DFT results

Crystal  Space group  Functional  Result
orthorhombic CsHg2F8  Immm  DFT-r2SCAN  unscreened plasma frequency 1.43 eV; rms Fermi velocity ⟨v_F²⟩^(1/2) 2.82 ×10⁵ m/s; product of electrical resistivity ρ and carrier mean free path λ 67.3 ×10⁻¹⁶ Ω m²; ωp,min 0.04 eV; largest principal value of ωp 2.48 eV; resistivity × MFP along the best axis 22.5 ×10⁻¹⁶ Ω m²
monoclinic C11H13BrN2O  P2_1  r2SCAN+rVV10  minimum hydrogen–nitrogen bond distance d_min 1.01 Å; minimum carbon–hydrogen bond distance d_min 1.08 Å; minimum carbon–oxygen bond distance d_min 1.24 Å; minimum carbon–nitrogen bond distance d_min 1.33 Å; shortest C–C distance 1.39 Å; minimum carbon–bromine bond distance d_min 1.90 Å
tetragonal Rh2VGe  I4/mmm  r2SCAN+SOC  MCA constant 0.70 MJ/m³; magnetocrystalline anisotropy energy 0.24 meV per magnetic atom; magnetic anisotropy field HK 6.4 T; κ (magnetic hardness) 3.39; BH_max limit 15 kJ/m³; total spin magnetisation (μ₀M_spin) 0.28 T
monoclinic C15H19NO4S  P2_1  r2SCAN+rVV10  effective mass of holes in the b direction 4.9 m0; hole effective mass along the c axis 22 m0
Y6SnSe4  Cmcm  r2SCAN+rVV10  density of electronic states at εF 0.58 per eV per atom
orthorhombic cesium cyanate  Ima2  DFT-r2SCAN  nitrogen 2p occupation number per atom 3.9; nitrogen 2p band centre (filled states only, valence band top at zero) -1.42 eV
tetragonal RbCmTe4  P4/nbm  r2SCAN+rVV10 shifted to the HSE06 gap  calculated absorption onset relative to the band gap 0.84 eV; direct absorption onset at α = 10 μm⁻¹ 1.84 eV; direct absorption coefficient at 589 nm 21 per μm; ideal solar conversion efficiency of a 0.5 micron thick PV cell without phonon-assisted absorption 13.3 %
tetragonal Ca2Pd3AuSb4  P-4m2  DFT-r2SCAN  enthalpy of formation -0.7 eV atom⁻¹
tetragonal La14YZr  P4/mmm  DFT-r2SCAN  mean net atomic charge of La from Bader analysis 0.05 e; mean net atomic charge of Y from Bader analysis 0.23 e; mean net atomic charge of Zr from Bader analysis -0.93 e
trigonal CuSb2  P-3m1  r2SCAN+rVV10  copper 3d occupation number per atom 9.7; Cu 3d-band center vs. EF (occupied states) -3.81 eV; antimony 5s occupation number per atom 1.8; Sb 5s-band center vs. EF (occupied states) -9.14 eV; antimony 5p occupation number per atom 3.3; Sb 5p-band center vs. EF (occupied states) -3.17 eV
LaFe2Ge2  I4/mmm  DFT-r2SCAN  mean net atomic charge of La from Bader analysis 1.48 e; mean net atomic charge of Fe from Bader analysis 0.20 e; mean net atomic charge of Ge from Bader analysis -0.94 e
monoclinic C10H8CaF4O6  C2/c  r2SCAN+rVV10  conduction-band effective mass 3.50 m0
trigonal Hf3NbAl2  P-3m1  DFT-r2SCAN  N(EF) with SOC 0.83 per eV per atom; cohesive energy with SOC 5.60 eV atom⁻¹
orthorhombic Ca2PdAu3  Pmm2  DFT-r2SCAN  imaginary part of the interband dielectric function at 3 eV 11; imaginary part of the interband dielectric function at 5 eV 5.0
Ba2YAuO6  Fm-3m  DFT-r2SCAN  elastic constant C11 289 GPa; elastic constant C12 68.3 GPa; elastic constant C44 64.8 GPa
orthorhombic Ca4Ga3Al  Pmm2  DFT-r2SCAN  minimum gallium–aluminum bond distance d_min 2.65 Å; shortest Ga–Ga distance 2.68 Å; minimum calcium–gallium bond distance d_min 3.14 Å; minimum calcium–aluminum bond distance d_min 3.18 Å
ZrSnSi2O7  C2  DFT-r2SCAN  Pugh's ductility index (B/G) 2.05; P-wave velocity VP 6.71 km s⁻¹; shear wave velocity 3.65 km s⁻¹; average elastic wave velocity vm 4.07 km s⁻¹; Debye temperature 519 K; κ_min 1.4 W m-1 K-1
hexagonal zirconium dialuminide  P6_3/mmc  DFT-r2SCAN  reflectivity (450 nm) 55 %; reflectivity (550 nm) 55 %; reflectivity (633 nm) 58 %; reflectivity (650 nm) 58 %
cubic ScCoPtIn  F-43m  DFT-r2SCAN  average Bader volume of Sc 10.1 Å3; average Bader volume of Co 15.3 Å3; average Bader volume of Pt 24.0 Å3; average Bader volume of In 16.9 Å3
trigonal Li2AuVO2  P-3m1  DFT-r2SCAN  electric field gradient Vzz at V -3.60 ×10²¹ V/m²; η of the EFG at V 0.62; abs(CQ) for V 4.52 MHz; highest V NQR frequency 0.931 MHz
tetragonal MgTiPt2Sb2  I-42d  DFT-HSE06  calculated VBM–CBM gap 1.1 eV
monoclinic K2Na3AuO4  C2/m  DFT-HSE06  calculated lowest direct bandgap 3.60 eV; calculated band-gap energy (incl. SOC) 3.23 eV; calculated minimum vertical band gap in the presence of SOC 3.47 eV
monoclinic La3Au3Zn8  C2/m  DFT-r2SCAN  ε1 at 633 nm -7.3; ε2 at 633 nm 22
orthorhombic Mg6Zn2In  Immm  DFT-r2SCAN  zinc 3d occupation number per atom 10; Zn 3d-band center vs. EF (occupied states) -7.77 eV; indium 5s occupation number per atom 1.7; In 5s-band center vs. EF (occupied states) -5.90 eV; indium 5p occupation number per atom 3.8; In 5p-band center vs. EF (occupied states) -2.72 eV
orthorhombic PuAmO3  Pnma  r2SCAN+U  volume 16 Å³ per atom
hexagonal V4C2AsS  P-6m2  DFT-r2SCAN  minimum vanadium–carbon bond distance d_min 2.06 Å; minimum vanadium–sulfur bond distance d_min 2.43 Å; minimum vanadium–arsenic bond distance d_min 2.55 Å
tetragonal BaSr2Ca6  P4_2/mnm  DFT-r2SCAN  average Bader volume of Ba 44.7 Å3; average Bader volume of Sr 34.8 Å3; average Bader volume of Ca 51.3 Å3
orthorhombic CaGaF5  P2_12_12_1  r2SCAN shifted to the HSE06 gap  direct absorption onset at α = 1 μm⁻¹ 8.61 eV; calculated absorption onset relative to the band gap 0.17 eV; direct absorption onset at α = 10 μm⁻¹ 9.36 eV; direct absorption coefficient at 589 nm 0.00 per μm; ideal solar conversion efficiency of a 0.5 micron thick PV cell without phonon-assisted absorption 0.0 %
tetragonal LaRhAuAl2  P4/nmm  DFT-r2SCAN  lanthanum 5d density of states at the Fermi energy per eV per lanthanum atom 0.78; lanthanum 4f density of states at the Fermi energy per eV per lanthanum atom 0.084; rhodium 4d density of states at the Fermi energy per eV per rhodium atom 0.23; gold 5d density of states at the Fermi energy per eV per gold atom 0.086; aluminum 3p density of states at the Fermi energy per eV per aluminum atom 0.50
monoclinic Bi2ZnPtO6  P2_1/c  DFT-HSE06  calculated VBM–CBM gap 2.4 eV
novgorodovaite (Ca2(C2O4)Cl2·2H2O)  -  DFT-HSE06  calculated VBM–CBM gap 5.3 eV
orthorhombic Y2Pd4Al5  Fmmm  DFT-r2SCAN  dip position in the reflection spectrum 410 nm; minimum reflectance of the dip 39 %